First-principles data

Calculations on Li2ScZrSb8O15N (C2, #5) with r²SCAN+rVV10 yield a bulk modulus B0 of 55 GPa.